DFT results

DFT-LDA predicts that trigonal GaInP2 (P3m1) (ordered, space group P3m1, 38% unlike pairs) has a volume of 22.1 Å³/atom. DFT (PBE) gives trigonal Al3In3N5P (P3m1) a volume of 14.5 Å³/atom.